DFT results

Y on Ba's site in rhombohedral BaTiO3 in R3m (with the pure elements as reservoirs) was studied in rev-vdW-DF2 with HSE06 band edges (remark: not checked against measurements), where its formation energy (EF = Eg/2) equals -1.30 eV and its thermodynamically stable charge state at EF = E_VBM + Eg/2 equals 1 e.
Within r2SCAN on r2SCAN+rVV10 geometries, a C atom (in C13H17HfO; bonded to 3 H and O) of reacted Hf(MeCp)2Me(OMe) (split into C13H17HfO (on Mo and O) and CH3 (on Mo)) on Mo(110)-(2×1)-O (θ = 1/2, 3-fold hollow sites) (surface coverage 0.55 nm⁻²) (remark: other products may be lower) is found to have a C Bader charge (ground state) of 0.46 e, an atoms-in-molecules (AIM) charge on C with the core vacancy present and its charge counted of -0.61 e and a Bader electrons gained by the adsorbate upon core-hole creation (overestimates the charge transfer) of 0.42.
A nitrogen atom occupying an oxygen lattice site in rutile tin dioxide in P42/mnm, no. 136 (spin-polarized, total moment 0 μB at charge state +5 and 1 μB at charge state +4) was studied in r²SCAN (remark: it has rearranged away from the named sites; the same atoms are lower as another defect; an unsure charge correction; one charge would lose its carrier to a band; from an extrapolated curve; such values missed their lab check), where its lattice relaxation energy in charge state +5, starting from the relaxed structure of charge state +4 equals 1.22 eV and its Huang–Rhys factor S for relaxation in charge state +5 from the geometry of charge state +4 equals 45.
Within rev-vdW-DF2, the decomposition of chemisorbed or physisorbed CHNH to surface-bound HCN and H on Al/Ru-terminated RuAl(110) (remark: not checked against measurements) is found to have a ΔE_rxn (species adsorbed separately) of -0.33 eV.
Within HSE, Ga on Mg's site next to Li on Mg's site in MgO in Fm-3m (in its lowest form at each charge) (remark: the supercell may bias an open shell's anisotropy; a charge isn't stable at this strain; not checked against measurements) is found to have a strain-induced change in formation energy of the defect in charge state +1 with the Fermi level at the valence band maximum, most favourable orientation, (001) biaxial strain of -2% of -9 meV and a change in defect formation energy at -1% strain under uniaxial stress along [110] for charge state +1, most favorable orientation, Fermi level at the VBM of 19 meV.
hydrolysis of the Si–N bond in the silicon nitride cluster model Si(NH2)2(OH)-NHSiH3 by water in aqueous solution (6 additional explicit water molecules, pure water, associative mechanism) was studied in LC-ωPBE-D3(BJ)/SMD//B3LYP-D4 (remark: this method missed its lab check; in ωB97M-V/SMD it lies below a neighboring minimum, so is no barrier from that side), where its ΔG of TS1 for Si-O bond formation at 25 °C with respect to the separate reactants equals 44.3 kJ/mol, its G_rel of the 2nd TS (H transfer, 25 °C, reference: reactants at infinite separation) equals 40.4 kJ/mol, its ΔG(TS3, 2 H transfers) vs. separated reactants at 25 °C equals 34.3 kJ/mol, its ΔG(TS5) vs. separated reactants (H transfer, 25 °C) equals 11.2 kJ/mol and its ΔG(TS6, Si–N cleavage) vs. separated reactants at 25 °C equals 0.7 kJ/mol.
Within ωB97M-V/SMD//B3LYP-D4, the second intermediate in the aqueous cleavage of the Hf-O bond of Hf(OH)3-OZr(OH)3 (a cluster model of doped or mixed HfO2) by H3PO4 (3 further explicit waters, etchant at 1 mol/L, a path on which the metal first binds the new group; at this point: with the bond whole and a new group other than water on the metal) is found to have a bond order (Wiberg) of the Hf–O linkage to the departing fragment of 0.24 and an IAO charge q(O) of the leaving atom of -0.69 e.
Within r2SCAN ΔSCF on r2SCAN+rVV10 geometries, a Cl atom (bonded to Si, and to Ir of the surface) of intact adsorbed SiMeCl3 on Ir(111), with a quarter layer of O in fcc hollows (2×2) (coverage 0.98 per nm²) (remark: not checked against measurements; at best metastable, as a reacted form is lower) is found to have a core-level Cl 2p3/2 binding-energy shift (relative to Cl bonded to Si in gaseous SiMeCl3, after adding the adsorbate-free surface's work function) of -1.02 eV, an initial-state part of the Cl 2p3/2 shift (relative to Cl bonded to Si in gaseous SiMeCl3, after adding the adsorbate-free surface's work function) of 1.45 eV and a final-state (screening) part of the Cl 2p3/2 shift (relative to Cl bonded to Si in gaseous SiMeCl3, after adding the adsorbate-free surface's work function) of -2.47 eV.
Interstitial K in YAG (Y3Al5O12) in Ia-3d was studied in r²SCAN, where its Bader charge of the K atom in charge state +1 equals 0.71 e.
Within harmonic transition-state theory on optB88-vdW//rev-vdW-DF2, the reaction tmm* → CH2C(CH)CH2* + H* on Al-terminated Ni2Al3(10-11) (tmm: trimethylenemethane) (remark: the same calculation in rev-vdW-DF2 missed its lab check on barriers) is found to have a log10(k1/s⁻¹), forward step, T = 200 °C of -5.9, a log10(k1/s⁻¹), forward step, T = 300 °C of -2.6, a log10(k1/s⁻¹), forward step, T = 400 °C of -0.2 and a log10(k_rev/s⁻¹) at 300 °C, per site at unit coverages of -1.4.
the transition state for diffusion of F into the stepped Rh(211) surface (the most weakly bound atom of an adsorbed layer of 5.6 F atoms/nm² (4 per cell), with the others left on the surface, between its most stable site on the surface and that up to 2.15 Å deep) was studied in rev-vdW-DF2 (remark: the saddle leads to a state with a displaced host atom), where its ν⊥(F) (lower of two modes perpendicular to the path, fixed host) equals 348 cm^-1 and its frozen-host vibration frequency of the fluorine atom for the harder of its two modes transverse to the path equals 395 cm^-1.
Bi on C's site in Ti2AlC in P63/mmc was studied in r²SCAN, where its Bader charge on Bi equals -0.98 e, its Bi site moment, m(Bi) equals 0 μ_B, its relaxation volume ΔV_rel equals 29.4 Å^3, its minimum Bi-Ti distance equals 2.49 Å and its minimum Bi-C distance equals 3.10 Å.